Computed values

PW91 run on ordered Mg3As1.5P0.5 (R-3m, No. 166) (remark: doubtful: the cell and its end members may not have kept one structure) finished: energy of mixing from Mg3P2 and Mg3As2 in the Pn-3m structure = 1.178 meV/atom
SevenNet-0 (machine-learned potential) run on Mg3AsP (Cmme, No. 67) (remark: doubtful: the cell and its end members may not have kept one structure) finished: energy of mixing from Mg3P2 and Mg3As2 in the Pn-3m structure = -6.730 meV/atom